Computed values

With CCSD(T) with measured sublimation enthalpies, we obtain for the WO₂Cl₂/H₂ process for W, WO₂Cl₂(g) + 3 H₂(g) → W(s) + 2 HCl(g) + 2 H₂O(g) a ΔrH(298 K) of 0.42 eV. Calculations on the reaction Ni(acac)2(g) → Ni(s) + 3 C2H4(g) + 4 CO(g) + H2(g) (acac: acetylacetonate) with ωB97M(2) with measured sublimation enthalpies (remark: the same calculation in ωB97M-V missed its lab check) yield a ΔrH(298 K) of 5.27 eV. Calculations on the reaction Ir(EtCp)(chd)(g) + 39/2 O3(g) → Ir(s) + C6H6(g) + 7 CO2(g) + 39/2 O2(g) + 11/2 H2O(g) (chd: 1,3-cyclohexadiene) with ωB97M(2) with measured sublimation enthalpies (remark: the same calculation in ωB97M-V missed its lab check) yield a ΔrH(298 K) of -78.05 eV. Calculations on the reaction 1/2 [ScBr3]2(g) + 4 SiCl4(g) + 7/2 H2(g) → ScSi(s) + 3 SiBrCl3(g) + 7 HCl(g) with ωB97M-V with measured sublimation enthalpies and rev-vdW-DF2's formation energy of the solid (remark: this method missed its lab check) yield a ΔrH(298 K) of 6.58 eV. With ωB97M-V with measured sublimation enthalpies, we obtain for the reaction Rh(Me-amd)(CO)2(g) + O2(g) → Rh(s) + CH3NC(CH3)NCH2(g) + 2 CO2(g) + 1/2 H2(g) (Me-amd: N,N'-dimethylacetamidinate) (remark: this method missed its lab check) a ΔrH(298 K) of -4.63 eV. With CCSD(T) with measured sublimation enthalpies, we obtain for the reaction MoCp(CO)2(NO)(g) + 21/4 O2(g) → Mo(s) + 4 CO2(g) + 3 CO(g) + 1/2 N2(g) + 5/2 H2O(g) a ΔrH(298 K) of -23.76 eV. With ωB97M-V with measured sublimation enthalpies, we obtain for the reaction Pt(acac)2(g) + 3/2 SiH(CH3)3(g) → Pt(s) + 3/2 SiH3OC(CH3)(CHC(CH3)(O))(g) + 1/2 CH3C(CH2)OH(g) + 5/2 C2H4(g) + 1/2 HCHO(g) (acac: acetylacetonate) (remark: this method missed its lab check) a ΔrH(298 K) of 2.44 eV. Calculations on the reaction Co(Me-amd)2(g) → Co(s) + C2H4(g) + C2H2(g) + 4 HCN(g) + 4 H2(g) (Me-amd: N,N'-dimethylacetamidinate) with ωB97M(2) with measured sublimation enthalpies (remark: the same calculation in ωB97M-V missed its lab check) yield a ΔrH(298 K) of 7.23 eV. Calculations on the reaction 1/3 [CuCl]3(g) + 1/2 CH3CH(CH3)OH(g) → Cu(s) + 1/2 CH3C(CH3)O(g) + HCl(g) with ωB97M-V with measured sublimation enthalpies (remark: this method missed its lab check) yield a ΔrH(298 K) of 0.25 eV. Calculations on the reaction 3 AlH3(N(CH3)3)(g) + 1/2 [Cu(Me-amd)]2(g) → CuAl2(s) + AlH2(Me-amd)(g) + 3 N(CH3)3(g) + 7/2 H2(g) (Me-amd: N,N'-dimethylacetamidinate) with CCSD(T) with measured sublimation enthalpies and rev-vdW-DF2's formation energy of the solid yield a ΔrH(298 K) of -0.93 eV. With CCSD(T) with measured sublimation enthalpies, we obtain for the reaction RuCl4(g) + 2 [Al(CH3)2Cl]2(g) → Ru(s) + 4 Al(CH3)Cl2(g) + 4 CH3(g) a ΔrH(298 K) of 2.27 eV. With ωB97M-V with measured sublimation enthalpies and rev-vdW-DF2's formation energy of the solid, we obtain for the reaction Ti(N(CH3)2)2Cl2(g) + 3 SiH3Cl(g) → TiSi2(s) + 2 CH3NCH2(g) + SiCl2(g) + 4 H2(g) + 3 HCl(g) (remark: this method missed its lab check) a ΔrH(298 K) of 5.15 eV.